Computed values

With r²SCAN, we obtain for C14 Re₂Nd a Nd 5d electron count per atom (filled states) of 2.4, an occupied Nd 5d band center relative to the Fermi level of -2.41 eV, a Re 5d electron count per atom (filled states) of 5.9 and an occupied Re 5d band center relative to the Fermi level of -2.59 eV. With r²SCAN, we obtain for TaGd₃O₇ [No. 2] an O 2p electron count per atom (filled states) of 4.9 and an occupied O 2p band center relative to the valence band maximum of -2.13 eV. Calculations on Fr4MnSb2Cl12 [R-3m] with r2SCAN+U+rVV10 yield a Mn 3d electron count per atom (filled states) of 5.2, an occupied Mn 3d band center relative to the valence band maximum of -3.22 eV, a Sb 5s electron count per atom (filled states) of 1.9, an occupied Sb 5s band center relative to the valence band maximum of -7.58 eV, a Sb 5p electron count per atom (filled states) of 2.0 and a Cl 3p electron count per atom (filled states) of 5.6. Calculations on AuPbF₅ [No. 15] with r2SCAN+rVV10 yield a F 2p electron count per atom (filled states) of 5.5 and an occupied F 2p band center relative to the valence band maximum of -3.36 eV. With r²SCAN, we obtain for CuPt₁₄Mo [No. 123] a Mo 4d electron count per atom (filled states) of 5.0, an occupied Mo 4d band center relative to the Fermi level of -3.60 eV, a Pt 5d electron count per atom (filled states) of 8.9, an occupied Pt 5d band center relative to the Fermi level of -3.51 eV, a Cu 3d electron count per atom (filled states) of 9.7 and an occupied Cu 3d band center relative to the Fermi level of -2.19 eV. With r²SCAN, we obtain for BaPd2PtIn4 [R-3m] a Ba 5p electron count per atom (filled states) of 5.9, an occupied Ba 5p band center relative to the Fermi level of -13.99 eV, a Pd 4d electron count per atom (filled states) of 9.4, an occupied Pd 4d band center relative to the Fermi level of -3.05 eV, a Pt 5d electron count per atom (filled states) of 9.1 and an occupied Pt 5d band center relative to the Fermi level of -3.48 eV. Calculations on Ga₂ZrSc [No. 38] with r²SCAN yield a Ga 4p electron count per atom (filled states) of 2.5 and an occupied Ga 4p band center relative to the Fermi level of -2.25 eV. Calculations on YPd6Au6 [Immm] with r²SCAN yield an Y 4d electron count per atom (filled states) of 1.8, an occupied Y 4d band center relative to the Fermi level of -3.39 eV, a Pd 4d electron count per atom (filled states) of 9.4, an occupied Pd 4d band center relative to the Fermi level of -2.54 eV, an Au 5d electron count per atom (filled states) of 9.7 and an occupied Au 5d band center relative to the Fermi level of -4.11 eV. Calculations on La2TiIr3Ge4 [P-4m2] with r²SCAN yield a La 5d electron count per atom (filled states) of 2.1, an occupied La 5d band center relative to the Fermi level of -2.73 eV, a La 4f electron count per atom (filled states) of 0.2, an occupied La 4f band center relative to the Fermi level of -1.70 eV, a Ti 3d electron count per atom (filled states) of 2.8 and an occupied Ti 3d band center relative to the Fermi level of -1.61 eV. Calculations on SmSrLiS₃ [No. 12] with r²SCAN yield a Sm 5d electron count per atom (filled states) of 1.9, a S 3p electron count per atom (filled states) of 5.1 and an occupied S 3p band center relative to the valence band maximum of -1.61 eV. With r²SCAN, we obtain for Sc₂Sr₂Ge₂O [No. 139] a Sc 3d electron count per atom (filled states) of 1.6, an occupied Sc 3d band center relative to the Fermi level of -2.89 eV, a Ge 4s electron count per atom (filled states) of 1.6, an occupied Ge 4s band center relative to the Fermi level of -8.19 eV, a Ge 4p electron count per atom (filled states) of 3.9 and an occupied Ge 4p band center relative to the Fermi level of -1.81 eV. With r2SCAN+U, we obtain for BaDy2CoO5 [Immm] a Ba 5p electron count per atom (filled states) of 5.9, an occupied Ba 5p band center relative to the valence band maximum of -12.29 eV, a Dy 5d electron count per atom (filled states) of 1.3, an occupied Dy 5d band center relative to the valence band maximum of -3.38 eV, a Co 3d electron count per atom (filled states) of 7.2 and an occupied Co 3d band center relative to the valence band maximum of -2.88 eV. Calculations on ZnBa₃Te₂O₉ [No. 164] with r²SCAN yield a Te 5p electron count per atom (filled states) of 1.5, an occupied Te 5p band center relative to the Fermi level of -7.32 eV, an O 2p electron count per atom (filled states) of 5.0 and an occupied O 2p band center relative to the Fermi level of -4.49 eV. With r2SCAN+rVV10, we obtain for AuC₃NH₅Cl [No. 11] a C 2p electron count per atom (filled states) of 2.9, an occupied C 2p band center relative to the valence band maximum of -5.09 eV, a Cl 3p electron count per atom (filled states) of 5.6 and an occupied Cl 3p band center relative to the valence band maximum of -1.91 eV. Calculations on Sr₂NiSe₃O₉ [No. 2] with r2SCAN+U yield a Ni 3d electron count per atom (filled states) of 8.2, an occupied Ni 3d band center relative to the valence band maximum of -2.57 eV, a Se 4p electron count per atom (filled states) of 2.1, an occupied Se 4p band center relative to the valence band maximum of -4.96 eV, an O 2p electron count per atom (filled states) of 5.0 and an occupied O 2p band center relative to the valence band maximum of -2.76 eV. With r²SCAN, we obtain for ordered Hf₃In₀.₂₅Al₀.₇₅ [No. 123] a Hf 5d electron count per atom (filled states) of 3.1, an occupied Hf 5d band center relative to the Fermi level of -1.72 eV, an In 5s electron count per atom (filled states) of 1.0, an occupied In 5s band center relative to the Fermi level of -6.64 eV, an In 5p electron count per atom (filled states) of 2.4 and an occupied In 5p band center relative to the Fermi level of -2.79 eV. With r²SCAN, we obtain for Cd₂Rh₅La₁₅ [No. 160] a Cd 4d electron count per atom (filled states) of 9.9 and an occupied Cd 4d band center relative to the Fermi level of -8.73 eV. With r²SCAN, we obtain for NbHfGe [No. 62] a Ge 4p electron count per atom (filled states) of 3.0 and an occupied Ge 4p band center relative to the Fermi level of -3.06 eV. Calculations on Pt₂HfMg₃ [No. 26] with r²SCAN yield a Hf 5d electron count per atom (filled states) of 3.1, an occupied Hf 5d band center relative to the Fermi level of -2.78 eV, a Pt 5d electron count per atom (filled states) of 9.3 and an occupied Pt 5d band center relative to the Fermi level of -3.76 eV. With r²SCAN, we obtain for Ga₂Th [No. 141] a Ga 4p electron count per atom (filled states) of 2.2 and an occupied Ga 4p band center relative to the Fermi level of -3.02 eV. Calculations on InNH₃F₃ [No. 39] with r2SCAN+rVV10 yield a H 1s electron count per atom (filled states) of 0.4, an occupied H 1s band center relative to the valence band maximum of -4.88 eV, a F 2p electron count per atom (filled states) of 5.7 and an occupied F 2p band center relative to the valence band maximum of -1.52 eV. Calculations on CrCu₂Na₂Te₄ [No. 12] with r²SCAN yield a Te 5p electron count per atom (filled states) of 4.8 and an occupied Te 5p band center relative to the Fermi level of -2.68 eV. With r²SCAN, we obtain for GaCuTi₆ [No. 123] a Ti 3d electron count per atom (filled states) of 3.0, an occupied Ti 3d band center relative to the Fermi level of -1.23 eV, a Cu 3d electron count per atom (filled states) of 9.6, an occupied Cu 3d band center relative to the Fermi level of -3.22 eV, a Ga 4s electron count per atom (filled states) of 1.2 and an occupied Ga 4s band center relative to the Fermi level of -6.93 eV. Calculations on AlCo₂Nb₂Sb [No. 122] with r²SCAN yield a Nb 4d electron count per atom (filled states) of 4.3, an occupied Nb 4d band center relative to the valence band maximum of -2.17 eV, a Co 3d electron count per atom (filled states) of 7.9, an occupied Co 3d band center relative to the valence band maximum of -1.74 eV, an Al 3p electron count per atom (filled states) of 2.4 and an occupied Al 3p band center relative to the valence band maximum of -2.10 eV.